| Formula | Case | Functional | Remark | Reaction energy (each species adsorbed separately) [eV] |
|---|---|---|---|---|
| the reaction SiH4* → SiH3* + H* on Si-terminated TaSi2(10-12) precovered with 3.9 N(CH3)2 per nm² | 1.53 nm² cell | optB88-vdW//rev-vdW-DF2 | not checked against measurements; the layer rearranges into a higher form than its reference, and a lower one may exist; the surface itself rearranges | -0.52 |
| step N₂O* → N₂* + O* on hfac-precovered Ru(0001) (1.3 hfac/nm²) | 1.59 nm² cell, hfac: hexafluoroacetylacetonate | RPBE//rev-vdW-DF2 | not checked against measurements | -3.12 |